{"formula": "Ge4SeS3", "sg": "No. 2", "case": "Cr interstitial, an ordered alloy", "xc": "DD-RSH-CAM", "remark": "this charge state isn't settled", "distance from the Cr atom to its nearest neighbour, S (charge +2) [Å]": 2.38, "distance from the Cr atom to its nearest neighbour, S (charge +1) [Å]": 2.33, "distance from the Cr atom to its nearest neighbour, S (charge 0) [Å]": 2.31, "distance from the Cr atom to its nearest neighbour, S (charge -1) [Å]": 2.31}